First-principles data

formula, space group, case, theory, remark, result
Na2PdO3, #12, -, DD-RSH-CAM, -, calculated widest gap near the Fermi level 3.869 eV; calculated gap between filled and empty levels 3.869 eV
TiIrSi, Pnma, -, r2SCAN+D3(BJ)-ATM, "doubtful: the average over energy may be far from the value at the Fermi level itself, and can even change the other way", density of states within about 0.4 eV of the Fermi level 0.604 states/eV per atom
(100) La7Bi3N2 surface, #65, film thickness 7.7 Å, r2SCAN+D4+SOC, -, surface energy 0.78 J/m2
Ba3AlSb2O9, #164, "S-for-O substitution (next to 2 Sb), 1 in every 18 substituted", MACE-MPA-0 (machine-learned potential), -, substitution energy 3.89 eV
Hf2TiTe6, P-31m, -, r2SCAN+rVV10, -, density of states within about 0.4 eV of the Fermi level 0.378 states/eV per atom
La5PtZn4, P4/mmm, "(110) surface, 10.5 Å film", r2SCAN+SOC, -, calculated band gap 0.00 eV
PdPtNi2Ge2, #99, "Au-for-Pd substitution, 1 in every 4 substituted", r2SCAN+SOC, -, substitution energy 1.46 eV
Y3Te2Se, #139, -, PBEsol, -, density of states within about 0.2 eV of the Fermi level 0.490 states/eV per atom